Compound	Space group	Case	Method	Remark	Valence band maximum below the vacuum level [eV]
orthorhombic FrCuO₂	Cmcm	(100) surface plane, 8.2 Å film	PBEsol	-	3.7
orthorhombic AlOCl	Pca2₁	2D form, 2 layers	HSE06+D3	-	9.1
monoclinic CuSn₂GaO₄	C2/m	(100) surface plane, 11.3 Å film	mBEEF	-	4.8
monoclinic CdSbP	C2	(100) surface plane, 6.6 Å film	PBEsol	-	4.6
rhombohedral SrCaNF	R3m	(112̄0) surface plane, 9.0 Å film	PBEsol	-	2.6
orthorhombic PuBr₃	Cmcm	2D form, 1 layer	LDA+U	-	7.1
rhombohedral Ba₂NF	R3̄m	(101̄0) surface plane, 10.2 Å film	LDA	-	0.6
monoclinic Cd₃Zn₂S₅	C2	(100) surface plane, 8.9 Å film	HSE06	-	6.7
monoclinic WMoS₂Te₂	Pm	2D form, 1 layer	TM	-	5.0
trigonal Zr₂N₂S	P3̄m1	(112̄0) surface plane, 5.4 Å film	TPSS	-	4.0
monoclinic MgCd₂Cl₆	C2/m	2D form, 1 layer	r2SCAN+D3(BJ)	-	8.3
orthorhombic SrMgSn	Pnma	(001) surface plane, 13.1 Å film	HSE06	-	2.5
MgZn2Te3	Cc	(010) surface, 19.8 Å film	HSE06	-	5.8
Pb4O2SBr2	C2/m	sheet, 1 layer	HSE06	-	5.9
triclinic AuCoF₆	P1̄	2D form, 1 layer	r2SCAN	-	8.7
tetragonal Cd₂Hg₂ZnS₅	I4̄m2	(100) surface plane, 4.0 Å film	LDA	-	5.7
hexagonal In₂SeS	P6₃mc	2D form, 2 layers	HSE06+D3	-	6.3
orthorhombic Bi₃InSe₆	Cmc2₁	(110) surface plane, 8.9 Å film	HSE12s	-	6.0
TiS₂I₂	-	substitutional Sb on the S site (site 1 of 2) in a sheet, 1 in 12	r2SCAN+D3(BJ)	doubtful	5.4
monoclinic LaNb₂O₆	C2/m	(110) surface plane, 7.3 Å film	PBEsol	-	4.2
LaCuS2	P3m1	(11-20) surface, 10.1 Å film	TASK	-	3.7
SnZnSeTe	-	2D form	PBEsol	doubtful	6.0
tetragonal VPO₅	P4/nmm	2D form, 1 layer	r2SCAN+D3(BJ)	-	8.0
roterbärite (CuPdBiSe₃)	-	(001) surface plane, 13.3 Å film	r2SCAN	-	5.2